Relaxed structures from a DFT study of the aqueous equilibrium [Fe(CN)(H2O)5]²⁺ + CN⁻ ⇌ [Fe(CN)2(H2O)4]⁺ + H2O; ligand, in any protonation state: cyanide

They can include metastable forms and fragments. Learned potentials proposed many of the starting structures.

A dissolved species with 12 outer waters (2 C, 1 Fe, 32 H, 2 N and 16 O atoms, charge +1, doublet), relaxed in B3LYP-D4 in a continuum of water:
53
pbc="F F F"
Fe -0.311 0.699 -0.381
C -0.712 1.778 1.164
N -0.95 2.393 2.127
C -0.229 2.338 -1.396
N -0.117 3.304 -2.043
O -0.381 -1.017 0.602
O 1.574 0.838 0.015
O 0.102 -0.454 -1.931
O -2.191 0.5 -0.762
H -0.509 -1.004 1.59
H 0.413 -1.589 0.434
H 2.186 0.249 -0.512
H 1.965 1.758 0.014
H 0.684 -0.183 -2.683
H -0.535 -1.174 -2.194
H -2.588 -0.387 -0.517
H -2.797 1.217 -0.42
O 3.178 -0.733 -1.414
H 2.907 -0.453 -2.323
H 4.128 -0.554 -1.341
O -2.783 -2.74 2.285
H -2.58 -3.686 2.34
H -2.004 -2.285 2.684
O 1.847 -2.503 0.244
H 2.391 -2 -0.404
H 1.756 -3.397 -0.117
O -3.244 -1.876 -0.24
H -4.203 -1.936 -0.368
H -3.066 -2.216 0.68
O 2.606 3.283 -0.05
H 1.938 3.833 -0.493
H 2.712 3.683 0.828
O -1.052 1.021 4.636
H -0.332 1.304 5.221
H -1.016 1.638 3.872
O -0.621 -1.309 3.233
H -0.714 -0.501 3.793
H 0.308 -1.632 3.322
O 1.946 -2.292 3.042
H 2.653 -1.686 3.312
H 2.019 -2.349 2.063
O -1.651 -2.392 -2.445
H -1.244 -3.271 -2.413
H -2.233 -2.345 -1.65
O 2.014 0.225 -3.692
H 2.085 1.208 -3.82
H 2.067 -0.172 -4.574
O -3.74 2.468 0.131
H -3.348 2.764 0.969
H -4.641 2.192 0.362
O 2.083 2.929 -3.922
H 1.354 3.194 -3.321
H 2.88 3.319 -3.532
